r²SCAN predicts that AgInS2 (R-3m) has a density of 5.97 g/cm³, an energy above competing phases of 44 meV/atom and a cohesive energy of 3.33 eV/atom. As measured, AgInS2 (chalcopyrite, I-42d) has a density of 5 g/cm³ (low-temperature form).

r2SCAN+rVV10 predicts that thallium tantalum selenide (Tl₃TaSe₄) (I4̄3m) has an energy of formation of -0.7 eV/atom.

a learned potential, harmonic, on a structure that the potential relaxed and DFT didn't gives Sc₃RhC₄ (Immm) (element: Rh) a lowest optical phonon at Γ (negative if imaginary) by a learned potential of 183 cm⁻¹, a highest phonon at Γ without the LO shift by a learned potential of 1090 cm⁻¹, a lowest phonon among the waves that double the cell (negative if imaginary) by a learned potential of -113 cm⁻¹, a most imaginary phonon (negative, or 0 if there is none) by a learned potential of -113 cm⁻¹ and a top of the phonon spectrum by a learned potential of 1090 cm⁻¹.

r²SCAN predicts that ZnPbP₁₄ (Pnma) has a density of 3.42 g/cm³ and a cohesive energy of 3.34 eV/atom.

r2SCAN+D4 gives CuTeSeCl (P21/c) a holes' least distance to the next band, among the states near their edge of 0.00 eV, a hole mass in the lightest direction of 1.71 mₑ, a hole mass in the heaviest direction of 6.51 mₑ, a holes' distance to the next band at their edge of 0.09 eV and a mean hole mass within the layers of 1.80 mₑ.

r2SCAN+rVV10 gives ordered Ga₀.₅Al₀.₅Cl₂ (Pnna) a density of 2.52 g/cm³, an energy above competing phases of 30 meV/atom and a cohesive energy of 3.53 eV/atom.

a calculation of effective masses (r2SCAN on HSE06's structure, without spin-orbit coupling) predicts that YSbO4 (P2/c) has a mean hole mass of 3.36 mₑ, a density-of-states mass of the electrons of 0.49 mₑ, an electron mass in the lightest direction of 0.45 mₑ, an electron mass in the heaviest direction of 0.60 mₑ, an electrons' distance to the next band at their edge of 2.10 eV and a density-of-states mass of the holes of 6.53 mₑ.

PBEsol predicts that ZrSiAs (P4/nmm) has a phonon-limited resistivity at 300 K of 18 μΩ cm.